- MgCdTi2O6 [No. 146], [1-100] axis strained uniaxially by +1.2%: PBE c lattice constant 14.41 Å, calculated density 4.797 g/cm3, average nearest-neighbor distance ⟨d_NN⟩ 1.941 Å, shortest Cd–neighbor distance in the first coordination shell 2.223 Å, longest Cd–neighbour distance in the first coordination sphere 2.464 Å, mean lateral strain ε_lat -0.382 %
- RuCo2NiSi8 [No. 160], [11-20] axis strained uniaxially by -1.5%: PBEsol DOS within ~0.4 eV of E_F 0.313 states/eV per atom, E_strain 1.348 meV/atom, uniaxial stress (tension positive) -2.159 GPa